MgVO$_{3}$ (Cmcm) by OFR2 => largest single-site spin moment (m$_{max}$) 0.990 μB, median energy of optical transitions 6.874 eV
Ti$_{7}$In$_{4}$ (R-3m), +1% strain applied along the [0001] axis by GGA-PBEsol (remark: doubtful) => largest single-site spin moment (m$_{max}$) 0.337 μB
iron(II) pyrophosphate (P2$_{1}$/c) by HSE06 hybrid DFT => largest single-site spin moment (m$_{max}$) 3.710 μB
Cr2Br7Cl (Cm), on the lattice of Mo2Br7Cl by rVV10 => largest single-site spin moment (m$_{max}$) 2.506 μB
H4MnO2Cl2 (C2/m), +1.5% uniaxial strain along [001] by LDA+U (remark: not the ground state) => largest single-site spin moment (m$_{max}$) 4.515 μB
MnTe (P63/mmc), -1% biaxial strain in the (0001) plane by r2SCAN meta-GGA => largest single-site spin moment (m$_{max}$) 4.117 μB [experimental value: unstrained MnTe (NiAs type, P63/mmc): ordered moment = 5 μB (for Mn)]
perovskite potassium trifluoronickelate, under biaxial strain of +1.5% in the (001) plane by GGA-PBEsol => largest single-site spin moment (m$_{max}$) 1.511 μB, strain-induced change in total energy 2.553 meV atom⁻¹, mean in-plane stress (negative in compression) 2.595 GPa [experimental value: unstrained KNiF3 (perovskite, Pm-3m): ordered moment = 2.2 μB (for Ni)]
HfZr$_{2}$VS$_{8}$ (C222) by MS1 => largest single-site spin moment (m$_{max}$) 1.168 μB